amorphous SiO2 with 4.1 OH per nm², band of the bend of OH bonded to Si (mixed with the rock of CH3 bonded to N; antisymmetric N-C stretch of CH3 bonded to N; the higher in wavenumber of 2 such; one mode per cell) at the reacting site before the step O-H* + O-SiMe2(NMe2)* → (O)2SiMe2* + HNMe2 (earlier: SiMe2(NMe2)2 binds at O-H and loses NMe2 as HNMe2), 1.5 nm² cell; r2SCAN+rVV10 (remark: one small patch, and a learned potential made the glass); share of the assigned vibration in the band 38 %